First-principles data

rev-vdW-DF2 run on one substitutional tantalum atom on the titanium sublattice 2.8 Å beneath the Si/Ti-terminated (131) facet of TiSi2 in the C54 structure, indexed with a < b < c (remark: this method missed its lab check on pure metals) finished: substitution energy (Ta taken from solid Ta, Ti returned to solid Ti) = 0.23 eV, segregation energy (from the like site 4.6 Å deep, negative if this site is favored) = 0.00 eV
ωB97M-V without VV10//ωB97X-D3(BJ) run on gaseous Te(NEt2)(OH), name: (diethylamido)(hydroxo)tellurium finished: dipole moment = 1.77 D
rev-vdW-DF2 run on bare Pt(111), ordered monolayer of the alcohol C18H38O (R-OH → RO* + ½ H2, R = octadecyl), 5 molecules per nm², 1 per cell (remark: this kind of calculation missed its lab check; such changes were mostly too negative) finished: change in work function on coating = -1.34 eV
harmonic transition-state theory on rev-vdW-DF2 run on splitting of surface-bound HI into hydrogen and iodine adatoms on the (111) face of rhodium already carrying 3.0 CH2CHCH2 per square nanometer, slab cell with a surface area of 1.01 nm² (remark: this method missed its lab check on clean surfaces' barriers; any barrier to entering the layer is left out; the saddle is mainly another motion than the bond's breaking) finished: log10 of the reaction probability per collision from the gas (300 °C, if the layer doesn't block it) = 0.0